First-principles data

optB88-vdW//rev-vdW-DF2 run on the reaction Ru(dmpd)2* → Ru(dmpd)* + dmpd* on Ru(0001) precovered with 5.0 H per nm², 1.59 nm² cell, dmpd: 2,4-dimethylpentadienyl (remark: the same calculation in rev-vdW-DF2 missed its lab check on clean surfaces' barriers; the barrier may be far too high, as the path may not begin at the reactant's lowest pose; the search may have missed a lower arrangement of the layer; DFT didn't follow the whole path; the saddle is mainly another motion than the bond's breaking) finished: activation energy (E_a) relative to the adsorbed reactant state = 0.85 eV
r²SCAN+rVV10 run on a 2-atom Pd cluster on Pt(111), lowest form found, unreacted with the surface (remark: this method missed its lab check; the program warned about an electronic state) finished: E_b = [n E_adatom/slab − E_cluster/slab − (n − 1) E_slab]/n = 0.07 eV, E_detach (one atom to an isolated adatom) = 0.14 eV, E_b/n relative to isolated gas-phase atoms (positive = bound) = 3.85 eV
PBEsol run on TiN (Fm-3m), (332) surface, unreconstructed, vicinal to Ti-ended (111), second lowest-energy edge termination in PBEsol at midway chemical potentials, whose least coordinated atom is Ti with 2 neighbours, with 0.33 fewer N atoms per period than the crystal and its terraces would have (remark: not checked against measurements) finished: surface energy σ (chemical potentials midway between the pure elements' limits) = 4.14 J/m2
r2SCAN run on quartz (SiO₂) (P3₂21, no. 154), oxygen-site vacancy neighboring a substitutional magnesium impurity at the silicon site, total magnetization (μB): 1 for q = -1, 0 for q = -2, metastable minimum for q = -2 (remark: this method missed its lab check) finished: E(-1/-2) - E_VBM = 4.49 eV, E_CBM - E(-1/-2) = 2.12 eV
harmonic transition-state theory on r²SCAN+rVV10//rev-vdW-DF2 run on reaction Al(CH3CH(CH2)CH3)3Cl* + ZrCl3* → Al(CH3CH(CH2)CH3)2Cl* + Zr(CH3CH(CH2)CH3)Cl3* on Al-terminated D023-ZrAl3(110) (remark: the same calculation in rev-vdW-DF2 missed its lab check on barriers) finished: lg(k_f/s⁻¹) at 200 °C, site-normalised, unit coverages = 5.5, lg(k_f/s⁻¹) at 300 °C, site-normalised, unit coverages = 6.6, lg(k_f/s⁻¹) at 400 °C, site-normalised, unit coverages = 7.4, log10 of the site-normalized backward rate constant in s⁻¹ at unit coverages, 300 °C = -2.1
TASK on r²SCAN geometries run on heavily doped BP (F-43m) with 1.56% substitution of P by Ge ([Ge] = 6.7×10²⁰ cm⁻³), neutral dopants in a periodic supercell, undoped r2SCAN lattice parameters, without SOC (remark: not checked against measurements) finished: ratio of free-hole concentration to dopant concentration = 1
ωB97X-D3(BJ) run on gas-phase TS for protolytic formation of Rh(OH)₃ from Rh(OH)₂Cl and H₂O with release of HCl, along the singlet reaction coordinate finished: magnitude of ν_imag = 495 cm-1, Hirshfeld partial charge summed over the first reactant's atoms = 0.01 e
r2SCAN run on amorphous In-Zn mixed oxide with a molar In-to-Zn ratio of 2:1, In atom (bonded to 5 O; to 6 O without the defect; 2.02 Å from the defect) at an O vacancy (charge +2; the missing O was bonded to 3 In; nearest metals In at 2.0 Å, In at 2.3 Å, Zn at 3.3 Å, In at 3.3 Å and In at 3.6 Å) (remark: not checked against measurements; a learned potential made the glass; the structure isn't a minimum in HSE06; includes a lasting rearrangement of the glass; without the cell's charged background, about 0.2 eV higher per unit of positive charge; with the core hole its sign may differ) finished: In 1s binding energy shift in the initial-state approximation, relative to the In mean in the pristine film = 0.34 eV, initial-state chemical shift of the In 1s XPS binding energy from the same atom's defect-free value = 0.42 eV
PBEsol on r²SCAN geometries run on cubic HfC (Fm-3m, no. 225), vacancy-mediated cobalt diffusion, at a C lattice site with a paired C vacancy, rich limits bounded by the pure elements or by spontaneously forming vacancies, no competing compounds included (remark: the same calculation in r2SCAN missed its lab check; a lower path may be missing; diffusion in real samples may be far faster) finished: diffusion activation energy at the equilibrium vacancy concentration under Hf-rich conditions = 1.99 eV, diffusion activation energy at the equilibrium vacancy concentration under C-rich conditions = 3.21 eV
PBEsol ΔSCF on r²SCAN+rVV10 geometries run on bare NiSi(010), in the setting Pnma, whose b is the shortest axis, C atom (in C6H7; bonded to 3 H and C) of reacted Pt(MeCp)Me3 (split into C2H6Pt (on Ni and Si), C6H7 (on Ni and Si) and CH3 (on Si)), coverage 0.89 per nm² (remark: its lab check passed, but had no case like this; the thin slab distorts; the surface is metastable, as it has a lower form; other products may be lower) finished: C 1s BE (vs. E_F, one-point calibration to experiment) = 284.90 eV
rev-vdW-DF2 run on PCH₃* → CH₃* + P* on Al/Cu-terminated θ-CuAl₂(101) finished: length of the breaking C-P bond in the transition state = 2.31 Å, magnitude of the imaginary vibrational wavenumber at the saddle point, slab kept rigid = 347 cm-1, Bader charge on the adsorbate in the transition state (net) = -1.73 e, zero-point energy correction to the forward activation energy = -0.07 eV
LAK on r²SCAN geometries run on InGaZnO4 (R3m) with Pb on 11.1% of the Zn sites (1.4×10²¹ cm⁻³), crystal with Ga and Zn in separate layers, periodic array of neutral dopants, at the undoped r2SCAN lattice, no spin-orbit coupling (remark: not checked against measurements; one dopant per cell can't show mixed charge states) finished: ratio of free-carrier concentration in the host bands to dopant concentration = 0.00
r²SCAN on HSE06 geometries run on beta-Si₃N₄, substitutional phosphorus impurity at the silicon site neighboring a substitutional hafnium impurity at the silicon site, charge 0, spin 1/2, about C1 symmetry, nucleus: Si with 4 N at 1.68 to 1.76 Å, 2.93 Å from the atom with the most spin (remark: this charge is never the stable one) finished: atomic spin population (Voronoi partitioning) = 0.070 electrons
PBEsol on HSE06 geometries run on MgO (Fm-3m), Li on Mg's site next to a vacancy of Mg, charge -1, spin 1, about C2v symmetry, nucleus: O with 4 Mg at 2.10 to 2.20 Å and 1 Li at 2.22 Å, with the most spin, mean of 2 alike finished: ¹⁷O A_iso = -13.2 MHz, anisotropic ¹⁷O hyperfine coupling constant b (A∥ = a + 2b) = -36.8 MHz, C_Q(¹⁷O) = -8.95 MHz, atomic spin population (Voronoi partitioning) = 0.553 electrons
r²SCAN with half a core hole run on amorphous In-Ga mixed oxide with a molar In-to-Ga ratio of 3:1, O atom (neighbours Ga at 1.96 Å (which has 4 O), Ga at 1.97 Å (4 O), In at 2.17 Å (4 O); 2.24 Å from the defect) at an O vacancy (charge +2; the missing O was bonded to 3 In and 1 Ga; nearest metals Ga at 2.0 Å, In at 2.3 Å, In at 2.7 Å, In at 2.8 Å and In at 3.1 Å) (remark: such values missed their lab check; a learned potential made the glass) finished: shift in the O K-edge absorption threshold with respect to the same atom without the defect = 0.30 eV, centre-of-gravity shift of the O K-edge absorption spectrum with respect to the same atom in the defect-free cell = 0.11 eV
r²SCAN+rVV10 run on (111)-oriented polar orthorhombic Hf₀.₅Zr₀.₅O₂ (space group Pca2_1) between short-circuited (0001)-oriented ruthenium electrodes, N = 6 cation planes, ordered solid solution, hcp Ru coherently strained to the film, abrupt single-domain slab, P measured from cubic Fm-3m fluorite, one monolayer of Pt in place of the top electrode's first plane, polarized away from the top interface (remark: the same calculation in HSE06 missed its lab check) finished: electron Schottky barrier height with polarization pointing away from the interface = 2.33 eV, Φ_n (P pointing toward the interface) = 2.07 eV, hole barrier Φ_h at the interface with negative bound polarization charge = 2.25 eV, depth of the valence-band maximum below the electrode Fermi level (P toward the interface) = 2.52 eV
r²SCAN-D4/SMD//B3LYP-D4 run on HF + HCl attack on the B-O bond of the borosilicate glass cluster B(OH)F-OSi(OH)₃, aqueous phase, with 3 extra water molecules treated explicitly, 1 mol L⁻¹ preassembled etchant, via an associative pathway (remark: this method missed its lab check; no saddle was found, so a constrained structure stands in for it) finished: Gibbs free energy change from the isolated reactants to the third transition state (coupled B-O cleavage and H transfer) at 25 °C = 17.0 kJ/mol
r²SCAN on HSE06 geometries run on argutite (GeO₂), substitutional yttrium impurity at the germanium site, charge +1, spin 1, about C2v symmetry, nucleus: Ge with 6 O at 1.83 to 1.98 Å, 1.98 Å from the atom with the most spin, mean of 2 alike finished: ⁷³Ge quadrupolar coupling constant = 16.1 MHz, atomic spin population (Voronoi partitioning) = -0.009 electrons
r²SCAN on HSE06 geometries run on rutile SnO₂, substitutional zinc impurity at the tin site neighboring a substitutional aluminum impurity at the tin site, charge -2, spin 1/2, about Cs symmetry, nucleus: Zn with 5 O at 2.04 to 2.10 Å, part of the defect, 2.35 Å from the atom with the most spin finished: ⁶⁷Zn electric quadrupole coupling e²qQ/h = 11.4 MHz, atomic spin population (Voronoi partitioning) = -0.003 electrons
rev-vdW-DF2 run on (111) face of bare rhodium, ordered monolayer of the phosphonic acid C4H11O3P (R-PO(OH)2 → RPO3* + H2, R = butyl) (remark: not checked against measurements; a small difference, which magnifies errors) finished: energy change per molecule added on taking the packing density from 3.22 to 4.02 per nm² (negative if energy is released) = -0.9 eV, energy change per molecule added on taking the packing density from 4.02 to 4.60 per nm² (negative if energy is released) = -0.9 eV
rev-vdW-DF2 run on CH₂_ad on the CoAl(110) facet terminated by both Al and Co and already bearing CH₃ at a surface density of 7.7 nm⁻², simulation cell of 0.91 nm² in the surface plane finished: minimum adsorbate–surface C–Co distance = 1.94 Å, minimum adsorbate–surface C–Al distance = 2.12 Å, C–H bond distance in the adsorbate = 1.11 Å
PBE0-D4//rev-vdW-DF2 run on Bi(O₂CCF₃)₃(cr), molecules joined by long bonds, space group P21/c, 4 formula units per primitive cell (remark: the same calculation in rev-vdW-DF2 missed its lab check on differences between like compounds; melting and decomposition are ignored; this method overstates metal-organics' vapor pressures, on average over tenfold; a very soft mode may overstate the entropy and pressure) finished: decadic logarithm of the saturation pressure p_sat in Pa at 25 °C = -8.9, decadic logarithm of the saturation pressure p_sat in Pa at 175 °C = 0.1, decadic logarithm of the saturation pressure p_sat in Pa at 225 °C = 1.9, decadic logarithm of the saturation pressure p_sat in Pa at 275 °C = 3.3, temperature at which the vapour pressure of the solid reaches 1 Torr = 506 K
PBEsol run on hydroxylated monoclinic HfO2(001), with 7.6 bridging OH per nm², band of the bend of OH bonded to two Hf (the highest in wavenumber of 3 such; one mode per cell) at the reacting site after the step O-H* + O-MoO2Cl* → (O)2MoO2* + HCl (earlier: MoO2Cl2 binds at O-H and loses Cl as HCl), 1.1 nm² cell (remark: such values missed their lab check in r2SCAN+rVV10; the product may have lower forms) finished: harmonic frequency ω = 1261 cm-1
r2SCAN run on amorphous In-Ga mixed oxide with a molar In-to-Ga ratio of 1:5, Ga atom (bonded to 4 O at 1.85 to 1.87 Å), defect-free quenched configuration #3 (remark: such values missed their lab check; a learned potential made the glass) finished: gallium-71 quadrupolar coupling C_Q = 24.9 MHz, quadrupolar asymmetry parameter η_Q = 0.24